{"formula": "FeC6O4Cl2·3H2O", "sg": "#15", "xc": "r2SCAN+U+rVV10 and HSE06", "ν of the strongest IR band [cm-1]": 3490, "band strength A of the most intense IR absorption [km/mol]": 3596, "combined IR intensity of all vibrational modes [km/mol]": 19341, "highest infrared-active longitudinal optical mode frequency [cm-1]": 3675}
{"formula": "BaBi2O4", "sg": "#166", "xc": "r2SCAN+rVV10 and r2SCAN", "ν of the strongest IR band [cm-1]": 308, "band strength A of the most intense IR absorption [km/mol]": 2062, "combined IR intensity of all vibrational modes [km/mol]": 4793, "highest infrared-active longitudinal optical mode frequency [cm-1]": 691}
{"formula": "CaPdF6", "sg": "R-3", "xc": "r²SCAN", "ν of the strongest IR band [cm-1]": 578, "band strength A of the most intense IR absorption [km/mol]": 904, "combined IR intensity of all vibrational modes [km/mol]": 2108, "highest infrared-active longitudinal optical mode frequency [cm-1]": 662}
{"formula": "Rb2Co(SO4)2·6H2O", "sg": "#14", "xc": "r2SCAN+U and HSE06", "ν of the strongest IR band [cm-1]": 3330, "band strength A of the most intense IR absorption [km/mol]": 3251, "combined IR intensity of all vibrational modes [km/mol]": 28442, "highest infrared-active longitudinal optical mode frequency [cm-1]": 3510}
{"formula": "NaAgF4", "sg": "I4/mcm", "xc": "r²SCAN", "ν of the strongest IR band [cm-1]": 571, "band strength A of the most intense IR absorption [km/mol]": 318, "combined IR intensity of all vibrational modes [km/mol]": 908, "highest infrared-active longitudinal optical mode frequency [cm-1]": 621}
{"formula": "BiSF", "sg": "#62", "xc": "r2SCAN+rVV10 and r2SCAN", "ν of the strongest IR band [cm-1]": 68, "band strength A of the most intense IR absorption [km/mol]": 881, "combined IR intensity of all vibrational modes [km/mol]": 2113, "highest infrared-active longitudinal optical mode frequency [cm-1]": 335}
{"formula": "Ni5SnO4(BO3)2", "sg": "Pnma", "xc": "r2SCAN+U and HSE06", "ν of the strongest IR band [cm-1]": 1257, "band strength A of the most intense IR absorption [km/mol]": 1691, "combined IR intensity of all vibrational modes [km/mol]": 12375, "highest infrared-active longitudinal optical mode frequency [cm-1]": 1359}
{"formula": "LiN3", "sg": "C2/m", "xc": "r²SCAN", "ν of the strongest IR band [cm-1]": 2215, "band strength A of the most intense IR absorption [km/mol]": 1276, "combined IR intensity of all vibrational modes [km/mol]": 2325, "highest infrared-active longitudinal optical mode frequency [cm-1]": 2302}